formula  system  functional  remark  ECoN(Zr)  maximum atomic displacement of Zr relative to its ideal position [Å]  mean Y–X distance (X = bonded atom) [Å]  shortest Y–ligand distance [Å]  ECoN(Y)  maximum atomic displacement of Y relative to its ideal position [Å]
perovskite BaZrO$_3$:Y,F (1 Y_Zr + 1 F_O per 8 f.u.)  lowest arrangement found, stress-free, space group Cm  r2SCAN+rVV10  not checked against measurements  5.9  0.11  2.195  2.150  6  0.07